Crystal; Symmetry; Case; Theory; Remark; Result
(10-10) Au3Pd surface; P63/mmc, #194; t_film = 9.8 Å; MS0; doubtful: it includes the strain energy of another functional's geometry; surface formation energy 0.95 J/m^2
(101) BiCu2Sc2 surface; P4/mbm, #127; t_film = 10.0 Å; DFT-LDA; doubtful: it includes the strain energy of another functional's geometry; surface formation energy 1.55 J/m^2
Cs2KI3; -; (11-20) film, about 10 Å thick ({110} on the underlying cubic axes), with Rb for the outermost Cs; HSE; -; calculated band-gap energy 4.42 eV
ditungsten nitride; P63/mmc, #194; neutral nitrogen vacancy, in the tungsten-rich limit, using a cell of 24 atoms; r²SCAN+SOC; doubtful: it includes the strain energy of another functional's geometry; defect formation energy 2.63 eV
NbPtS3Se; Pm; neutral S vacancy (site 3 of 3), 24-atom cell, from the pure elements; SCAN+rVV10; doubtful: it includes the strain energy of another functional's geometry; defect formation energy 0.56 eV
trivanadium tetrasulfide; C2/m, #12; -; HSE; -; magnetization M 0.29 Bohr magnetons per atom
CrMo2NbC2; P3m1, #156; zirconium-on-niobium substitution, substituted fraction x = 1/4; HSE; doubtful: the average over energy may be far from the value at the Fermi level itself, and can even change the other way; DOS near E_F (about ±0.4 eV) 0.385 states/eV per atom
(100) ordered InP0.8As0.2 surface; I-4, #82; t_film = 14.0 Å; r²SCAN; -; valence band maximum below the vacuum level 4.70 eV
Co5Ni3Si4; Pm; Ge substituting for Si (site 4 of 4), 1 in 8; r²SCAN+rVV10; doubtful: it includes the strain energy of another functional's geometry; substitution energy E_sub 0.99 eV
InBaP; P4/nmm, #129; -; r²SCAN+SOC; -; average volume per atom 33.4 Å³ per atom
Nb6Ta2Ti; C2/m, #12; neutral titanium vacancy, 36-atom host supercell; GGA-PBEsol; -; DOS near E_F (about ±0.4 eV) 1.354 states/eV per atom
(100) CuYS2 surface; Pnma, #62; t_film = 13.3 Å; HSE; -; surface formation energy 0.55 J/m^2
(110) NiPt2CoFe2 surface; P4mm, #99; t_film = 5.6 Å; GGA-PBEsol; -; WF 5.09 eV
Al7AuSr2; P4mm, #99; zinc-on-aluminum substitution (site 1 of 5), substituted fraction x = 1/28; r²SCAN; -; DOS near E_F (about ±0.4 eV) 0.287 states/eV per atom
SrCrNiP2; I-4m2; (100) surface, 11.4 Å film; GGA-PBEsol; -; WF 3.90 eV
(001) Cr2W surface; I4/mmm, #139; t_film = 13.2 Å; SCAN+rVV10; doubtful; "DOS near E_F (about ±0.2 eV) 0.434 states/eV per atom; electron spin polarization in an energy window around E_F 12.63 %; largest atomic spin magnetic moment 2.500 μ_B"